We ran DFT (PBEsol) on As1 In3 Sb2 (P-3m1) (+1.6% axial strain along [0001] at fixed cross-section) and found that its computed band gap is 0.00 eV.
When Ga8P7Sb (I-42m) (+1.6% biaxial strain in the (001) plane, other dimensions held) is calculated with DFT (PBEsol), the computed band gap is 1.00 eV.
When Hg1 Pb1 S1 Se1 (P2/m) is calculated with hybrid DFT (HSE06), the computed band gap is 0.00 eV.
We ran hybrid DFT (HSE06) on As3 P1 Sn2 Zn2 (C2) and found that its computed band gap is 0.92 eV.
We ran GW (G₀W₀@r2SCAN) on Mn1 N2 O2 (P-3m1) and found that its computed band gap is 3.36 eV.
We ran HSE12 on In5Ga3Bi8 (C2/m) and found that its computed band gap is 0.00 eV.
Experimentally, unstrained Ta2O5 (phase not stated) has a band gap of 4.0 eV (approximate). When Ta2O5 (tantalum pentoxide) (C2/m) (+2.4% strain applied along the [100] axis) is calculated with GLLB-SC, the computed band gap is 5.63 eV.
When Al3 B2 N6 Y1 (P3m1) (at 10 GPa) is calculated with SCAN, the computed band gap is 1.94 eV.
When Ni3 Sb1 (I4/mmm) is calculated with DFT (r2SCAN), the computed band gap is 0.00 eV.
When Ga5 Ru2 Sr1 (Immm) (shear strain of +4.5% between the [010] and [100] directions) is calculated with HISS, the computed band gap is 0.00 eV.
When MgZnGa2Al2O8 (Imm2) (-1.5% biaxial strain in the (001) plane) is calculated with hybrid DFT (HSE06), the computed band gap is 5.52 eV.
We ran DFT (r2SCAN) on Cr2 Hf2 N7 Ti3 (R3m) and found that its computed band gap is 0.00 eV.
When Cl1 Fe1 O4 W1 (Pmmn) (↑↑↓↓ spin order) is calculated with hybrid DFT (HSE06), the computed band gap is 3.48 eV.
When C3H12InN (R3m) (at 3 GPa) is calculated with PBEsol+D3(BJ)+SOC, the computed band gap is 4.36 eV.
When C16H15 (P-1) is calculated with optB88-vdW, the computed band gap is 1.11 eV.
When As1 Ca1 Ru1 (P4/nmm) is calculated with HSE06+D3(BJ), the computed band gap is 0.00 eV.
Experiment gives Ar (solid, Fm-3m) at ambient pressure a band gap of 14.16 eV. We ran TASK on face-centered cubic argon (at 8 GPa) and found that its computed band gap is 13.49 eV.
When Al3 Hf2 Ti2 (P6/mmm) (+3% strain applied along the [1-100] axis) is calculated with AM05, the computed band gap is 0.00 eV.
When Ag2 La1 Pb2 (I4/mmm) is calculated with LAK, the computed band gap is 0.00 eV.
When Ga1 La1 Pt2 (P63/mmc) is calculated with DFT (r2SCAN), the computed band gap is 0.00 eV.
We ran hybrid DFT (HSE06) on BaNiO3 (barium nickelate) (P63mc) ((0001) biaxial strain, ε = +0.75%) and found that its computed band gap is 3.15 eV.
We ran LAK on Al4CO4 (aluminum tetraoxycarbide) (Cmc21) and found that its computed band gap is 4.49 eV.
When ZnGa3 (Cmmm) is calculated with DFT (PBEsol), the computed band gap is 0.00 eV.
When BaLuP2O8 (P-3m1) (at 2 GPa) is calculated with HSE12s+SOC, the computed band gap is 0.00 eV.